Calculated properties

a near-interface Si vacancy in a pseudomorphic Si0.5Ge0.5/Si(001) heterostructure (in the Si0.5Ge0.5, 0.7 Å away from interface 1, site bonded to 2 germanium and 2 silicon atoms) was studied in HSE06 (remark: one site in one model; this method missed its lab check), where its isotropic 73Ge hyperfine parameter at the most spin-polarized atom in charge state -1 equals -189.3 MHz. Within HSE06, a near-interface Ge dangling bond backed by three Ge, GeO2 on Ge(001), model 2 (in the germanium, 2.3 Å away from interface 1) (remark: one site in one model; this method missed its lab check) is found to have an isotropic 73Ge hyperfine parameter at the most spin-polarized atom in charge state 0 of -139.3 MHz. a Ge dangling bond backed by two Ge atoms and one Si atom near the interface of SiO2 on Si0.25Ge0.75(001) at its own lattice constant (at a depth of 0.5 Å in the Si0.25Ge0.75 from interface 2) was studied in HSE06 (remark: one site in one model; this method missed its lab check), where its isotropic 73Ge hyperfine parameter at the most spin-polarized atom in charge state 0 equals -164.6 MHz. Within HSE06, an interstitial H atom close to the interface of HfO2/SiO2 with Si0.5Ge0.5(001) pseudomorphically strained to Si (0.3 Å into the Si0.5Ge0.5 from interface 1, the upper (001) face of Si0.5Ge0.5 against SiO2, bonded to 1 Ge + 1 Si at charge +1, bonded to 1 Si at charge -1) (remark: one site in one model; this method missed its lab check) is found to have an isotropic 73Ge hyperfine parameter at the most spin-polarized atom in charge state 0 of -87.3 MHz. Within HSE06, a dangling bond of Ge3≡Ge• type near the Ge(001)/HfO2 interface (0.4 Å beneath the top (001) surface of Ge in contact with HfO2, interface 1) (remark: one site in one model; this method missed its lab check) is found to have an isotropic 73Ge hyperfine parameter at the most spin-polarized atom in charge state 0 of -241.5 MHz. V_Ge near the interface of a pseudomorphic Si0.75Ge0.25 epilayer on Si(001) (in the Si0.75Ge0.25, 7.6 Å away from interface 1, site bonded to 2 germanium and 2 silicon atoms) was studied in HSE06 (remark: one site in one model; this method missed its lab check), where its isotropic 73Ge hyperfine parameter at the most spin-polarized atom in charge state +1 equals -130.3 MHz. Within HSE06, a Si₂Ge≡Ge• centre near the SiO2/relaxed Si0.5Ge0.5(001) interface (at a depth of 0.5 Å in the Si0.5Ge0.5 from interface 2) (remark: one site in one model; this method missed its lab check) is found to have an isotropic 73Ge hyperfine parameter at the most spin-polarized atom in charge state 0 of -165.6 MHz.